{"formula": "VBrCl3", "sg": "P21/m", "xc": "r2SCAN+U+rVV10", "formation energy [eV per atom]": -1.10}
{"formula": "BaCa2MgCu", "sg": "P4/mmm", "xc": "DFT (r2SCAN)", "nearest neighbours (Mg–Cu) [Å]": 2.66, "nearest neighbours (Ca–Cu) [Å]": 2.84, "nearest neighbours (Ba–Ca) [Å]": 3.89}
{"formula": "C4H9Cl3Sn", "sg": "P2_1/m", "xc": "r2SCAN+rVV10", "field gradient Vzz (Sn) [×10²¹ V/m²]": -23.3, "field gradient's asymmetry (Sn)": 0.06}
{"formula": "Ca2LaZn3", "sg": "P4/mmm", "xc": "DFT (r2SCAN)", "remark": "metallic, and in good metals electrons carry most of the heat", "bulk over shear modulus": 1.77, "longitudinal sound speed [km/s]": 3.86, "transverse sound speed [km/s]": 2.19, "mean sound speed [km/s]": 2.44, "Debye temperature [K]": 248, "minimum lattice thermal conductivity [W/(m K)]": 0.53}